First-principles data

| Compound | Symmetry | System | Functional | Remark | Surface energy [J/m²] | experiment |
|---|---|---|---|---|---|---|
| ordered Sn0.5Si0.5O2 (0 1 0) surface | Cmmm, No. 65 | 12.9 Å thick film | PBEsol | - | 1.2 | - |
| Fe2Ni3Al5 (0 1 0) surface | C2/m, No. 12 | 4.0 Å thick film | PBEsol | doubtful | 2.3 | - |
| rock-salt KCl | Fm-3m | (001) surface, 9.4 Å film | LDA | - | 0.2 | surface energy = 0.11 J/m² (single crystal, (001) face, 298 K, in air, cleavage) |
| Co2Pd (1 0 0) surface | Immm, No. 71 | 6.5 Å thick film | MEAM (force field) | - | 2.2 | - |
| Cd3SSe2 (0 0 1) surface | Immm, No. 71 | 5.9 Å thick film | PET-MAD-S 1.6 (machine-learned potential) | - | 0.7 | - |
| CoPd (11-20) surface | P-6m2, No. 187 | 7.9 Å thick film | MEAM (force field) | - | 2.1 | - |
| LiLa2TaO6 (0 1 0) surface | P21/c, No. 14 | 8.6 Å thick film | PBEsol | - | 1.1 | - |
| TiSi (0 1 0) surface | Cmmm, No. 65 | 10.3 Å thick film | r2SCAN | - | 1.2 | - |
| ordered GaP0.5As0.5 (1 1 0) surface | Pmc21, No. 26 | 3.4 Å thick film | RPBE | doubtful: it includes the strain energy of another functional's geometry | 0.4 | - |
| rock-salt YBi | Fm-3m | (001) surface, 19.0 Å film | RPBE | doubtful: it includes the strain energy of another functional's geometry | 0.4 | - |
| chalcopyrite MgSiAs2 (1 1 0) surface | - | 8.4 Å thick film | PBEsol | - | 0.7 | - |
| ordered Hf0.5Ti0.5O2 (0 0 1) surface | P2/c, No. 13 | 5.1 Å thick film | PBEsol | - | 1.2 | - |
| YNbO4 (1 0 0) surface | P21, No. 4 | 5.1 Å thick film | SevenNet-0+D3(BJ) (machine-learned potential) | - | 1.1 | - |
| B3 AlAs (1 1 0) surface | - | 4.1 Å thick film | RPBE | doubtful: it includes the strain energy of another functional's geometry | 0.5 | - |
| Ga2AlAs3 | Imm2 | (010) surface, 12.1 Å film | PET-OMAD-S (machine-learned potential) | - | 0.6 | - |
| In6P3SbAs2 | P31m | (10-10) surface, 12.8 Å film | PBE+D3(BJ) | doubtful: it includes the strain energy of another functional's geometry | 0.7 | - |